La2O4Rh in No. 64 by DFT (r2SCAN) → density 7.22 g/cm3, formation energy with respect to competing phases 195 meV/atom, atomisation energy per atom 6.22 eV/atom
lithium dititanate in No. 10 by DFT (LDA) → density 3.76 g/cm3 [observed: Li2Ti2O5 (cubic): density = 3.5 g/cm³]
BC4CoN4 in No. 15 by DFT (r2SCAN) → density 2.23 g/cm3, formation energy with respect to competing phases 426 meV/atom, atomisation energy per atom 5.91 eV/atom
MnB4O7 in Cmcm by DFT (r2SCAN) → density 3.73 g/cm3, atomisation energy per atom 6.47 eV/atom
CaO13Ti6 in No. 2 by DFT (r2SCAN) → density 3.90 g/cm3, formation energy with respect to competing phases 101 meV/atom, atomisation energy per atom 6.61 eV/atom
cesium orthomolybdate in No. 227 by DFT (r2SCAN) → density 4.49 g/cm3, formation energy with respect to competing phases 91 meV/atom, atomisation energy per atom 4.82 eV/atom [observed: Cs2MoO4 (orthorhombic, Pnma): density = 4.38 g/cm³ (298 K)]
Au2GaGeLa in No. 107 by DFT (r2SCAN) → density 10.75 g/cm3, formation energy with respect to competing phases -36 meV/atom, atomisation energy per atom 4.21 eV/atom, DOS(EF) 0.33 per eV per atom
half-Heusler hafnium nickel stannide in No. 216 by DFT-PBE → density 10.30 g/cm3, formation energy with respect to competing phases -153 meV/atom, atomisation energy per atom 5.40 eV/atom [observed: density = 10.5 g/cm³ (AgAsMg type, powder, X-ray density)]
Mn2(BF4)F3 in C2 by r²SCAN+U → density 3.29 g/cm3
AgF5KNa3 in No. 160 by r²SCAN+U → density 3.52 g/cm3, formation energy with respect to competing phases 36 meV/atom
trirutile-type lithium hexafluoromolybdate(IV) by r²SCAN+U → density 3.74 g/cm3, formation energy with respect to competing phases -41 meV/atom
CrLi2N2 in No. 115 by DFT (r2SCAN) → density 3.38 g/cm3, atomisation energy per atom 3.79 eV/atom, DOS(EF) 0.16 per eV per atom
Br6RbVW in No. 156 by DFT (r2SCAN) → density 4.34 g/cm3, formation energy with respect to competing phases 78 meV/atom, atomisation energy per atom 3.48 eV/atom
I2SeSr2 in No. 164 by DFT-PBE → density 3.93 g/cm3, formation energy with respect to competing phases 17 meV/atom, atomisation energy per atom 3.54 eV/atom
Cu2Hg4S5 in Amm2 by DFT (r2SCAN) → density 7.08 g/cm3, formation energy with respect to competing phases 54 meV/atom, atomisation energy per atom 2.41 eV/atom
Hf4NiSi4 in C2/m by DFT (r2SCAN) → density 10.14 g/cm3, formation energy with respect to competing phases 2 meV/atom, atomisation energy per atom 6.30 eV/atom, DOS(EF) 0.33 per eV per atom
BaCo2CsO6 in No. 129 by DFT (r2SCAN) → density 6.19 g/cm3, formation energy with respect to competing phases 381 meV/atom, atomisation energy per atom 4.21 eV/atom, DOS(EF) 0.58 per eV per atom
AgCuIn2Se4 in I-4 by r²SCAN+rVV10 → density 5.76 g/cm3, formation energy with respect to competing phases 4 meV/atom, atomisation energy per atom 3.44 eV/atom
Cl5FV2 in No. 43 by r²SCAN+U → density 2.69 g/cm3, formation energy with respect to competing phases 20 meV/atom
Ca3Fe2O6 in No. 139 by DFT-PBE → density 3.95 g/cm3, formation energy with respect to competing phases 26 meV/atom, atomisation energy per atom 5.33 eV/atom
Na2O5V3 in No. 8 by r²SCAN+U → density 4.43 g/cm3, DOS(EF) 0.111 per eV per atom
arsenious oxide in No. 43 by r²SCAN+rVV10 → density 3.93 g/cm3, atomisation energy per atom 4.21 eV/atom [observed: As2O3 (amorphous): density = 3.74 g/cm³ (298 K); As2O3 (arsenolite, Fd-3m): cohesive energy = 4.1007 eV per atom (0 K)]
AlO8Rb3V2 in No. 164 by r²SCAN+rVV10 → density 4.06 g/cm3, formation energy with respect to competing phases 18 meV/atom, atomisation energy per atom 5.44 eV/atom
As3Mg6Se7Zr4 in No. 164 by r²SCAN+rVV10 → density 5.28 g/cm3, formation energy with respect to competing phases 47 meV/atom, atomisation energy per atom 4.55 eV/atom, DOS(EF) 0.23 per eV per atom